Computed values

Sr2CaMgSe4 (strontium calcium magnesium selenide) (space group P2/m, No. 10), n-type conduction | HSE06 + SOC | Seebeck coefficient S at T = 900 K and doping concentration 1e+18 cm⁻³ -634 μV/K | Seebeck coefficient S at T = 900 K and doping concentration 1e+19 cm⁻³ -436 μV/K | Seebeck coefficient S at T = 900 K and doping concentration 1e+20 cm⁻³ -246 μV/K | Seebeck coefficient S at T = 900 K and doping concentration 1e+21 cm⁻³ -93 μV/K
strontium yttrate (space group Cmcm, No. 63), n-type conduction | HSE06 + SOC | Seebeck coefficient S at T = 900 K and doping concentration 1e+18 cm⁻³ -602 μV/K | Seebeck coefficient S at T = 900 K and doping concentration 1e+19 cm⁻³ -404 μV/K | Seebeck coefficient S at T = 900 K and doping concentration 1e+20 cm⁻³ -214 μV/K | Seebeck coefficient S at T = 900 K and doping concentration 1e+21 cm⁻³ -70 μV/K
BaTaVO6 (space group P3), electrons | r²SCAN + SOC (remark: The electrons are so heavy that they may hop rather than move in bands, which the calculation assumes) | Seebeck coefficient S at T = 900 K and doping concentration 1e+18 cm⁻³ -887 μV/K | Seebeck coefficient S at T = 900 K and doping concentration 1e+19 cm⁻³ -688 μV/K | Seebeck coefficient S at T = 900 K and doping concentration 1e+20 cm⁻³ -490 μV/K | Seebeck coefficient S at T = 900 K and doping concentration 1e+21 cm⁻³ -291 μV/K
Ba2SmSbO6 (space group Fm-3m), holes | r²SCAN + SOC | Seebeck coefficient S at T = 900 K and doping concentration 1e+18 cm⁻³ 859 μV/K | Seebeck coefficient S at T = 900 K and doping concentration 1e+19 cm⁻³ 661 μV/K | Seebeck coefficient S at T = 900 K and doping concentration 1e+20 cm⁻³ 463 μV/K | Seebeck coefficient S at T = 900 K and doping concentration 1e+21 cm⁻³ 264 μV/K